Calculated properties

| compound | symmetry | functional | occupation n_5f per Th atom | barycentre of the filled part of the Th 5f band referenced to the Fermi energy [eV] | occupation n_4p per Se atom | barycentre of the filled part of the Se 4p band referenced to the Fermi energy [eV] |
|---|---|---|---|---|---|---|
| Ce2K3Se6Th | C2/m, #12 | r2SCAN+rVV10 | 0.6 | -3.39 | 4.8 | -3.92 |